{"formula": "gallium(III) arsenide", "sg": "#216", "case": "P_As substitutional defect in the As core of a pure-edge Lomer dislocation, Burgers vector 1/2⟨110⟩, line along ⟨110⟩, glide plane (001), core structure: 5/7 ring, one defect per 16.0 Å of line", "xc": "HSE06 on r2SCAN geometries", "remark": "the same calculation in r2SCAN missed its lab check in Si; the crystal between the cell's cores is strongly sheared", "binding energy to the dislocation in charge state 0 (positive = attractive) [eV]": 0.30}
{"formula": "indium(III) phosphide", "sg": "#216", "case": "O_P at the In core of the 30° Shockley partial dislocation, Burgers vector 1/6⟨112⟩, line along ⟨110⟩, glide plane (111), core structure: glide set, with its core atoms paired along the line, one defect per 16.7 Å of line", "xc": "HSE06 on r2SCAN geometries", "remark": "the same calculation in r2SCAN missed its lab check in Si; includes the potential of a charged line, which depends on the cell", "binding energy to the dislocation (positive = attractive) at a Fermi level 0.83 eV above the VBM [eV]": 0.81, "binding energy to the dislocation (positive = attractive) at a Fermi level 1.33 eV above the VBM [eV]": 0.62}
{"formula": "silicon", "sg": "#227", "case": "substitutional Mn on the Si site at the 90° Shockley partial dislocation, Burgers vector 1/6⟨112⟩, line along ⟨110⟩, glide plane (111), core structure: glide set, with the double-period reconstruction, one defect per 15.4 Å of line", "xc": "HSE06 on r2SCAN geometries", "remark": "the same calculation in r2SCAN missed its lab check", "segregation energy from the bulk (charge state 0) to the dislocation core (charge state -1), Fermi level at mid-gap, sign chosen so that positive means attraction [eV]": 1.21, "binding energy to the dislocation in charge state 0 (positive = attractive) [eV]": 1.08, "binding energy to the dislocation in charge state -1 (positive = attractive) [eV]": 1.25}
{"formula": "silicon carbide", "sg": "#186", "case": "O on the C sublattice at the Si-terminated core of the Frank partial dislocation of vacancy character, 4H polytype, Burgers vector 1/4[0001], line along ⟨11-20⟩, fault plane (0001), lowest core structure found, one defect per 12.3 Å of line", "xc": "r2SCAN", "remark": "this method missed its lab check in Si", "binding energy to the dislocation (positive = attractive) at a Fermi level 0.57 eV above the VBM [eV]": 0.81, "binding energy to the dislocation (positive = attractive) at a Fermi level 1.74 eV above the VBM [eV]": 2.62}
{"formula": "AlN", "sg": "P63mc", "case": "Ti on Al's site at the perfect basal screw dislocation, Burgers vector 1/3⟨11-20⟩, line along ⟨11-20⟩, core structure: shuffle set, in the middle of a six-membered ring, one defect per 12.4 Å of line", "xc": "r2SCAN", "remark": "this method missed its lab check in Si", "binding energy to the dislocation in charge state +1 (positive = attractive) [eV]": 0.70, "binding energy to the dislocation in charge state 0 (positive = attractive) [eV]": 1.40, "binding energy to the dislocation in charge state -1 (positive = attractive) [eV]": 1.97}
{"formula": "gallium(III) nitride", "sg": "#186", "case": "beryllium on the gallium sublattice at a threading edge dislocation with b = 1/3⟨11-20⟩, Burgers vector 1/3⟨11-20⟩, line along [0001], glide plane (1-100), core structure: 5/7 ring, one defect per 10.4 Å of line", "xc": "r2SCAN", "remark": "this method missed its lab check in Si", "Eb to the dislocation, attraction positive, EF − E_VBM = 51% of Eg, q = +1 at the core and -1 in the bulk [eV]": 1.67, "binding energy to the dislocation in charge state -1 (positive = attractive) [eV]": 1.05}
{"formula": "zinc(II) sulfide", "sg": "#216", "case": "Cu_Zn at the S core of the 30° Shockley partial dislocation, Burgers vector 1/6⟨112⟩, line along ⟨110⟩, glide plane (111), core structure: glide set, unreconstructed, one defect per 15.2 Å of line", "xc": "r2SCAN", "remark": "this method missed its lab check in Si; only the best place tried, as it's hardly bound or is repelled; includes the potential of a charged line, which depends on the cell", "segregation energy from the bulk (charge state -1) to the dislocation core (charge state +1), Fermi level at mid-gap, sign chosen so that positive means attraction [eV]": -0.50}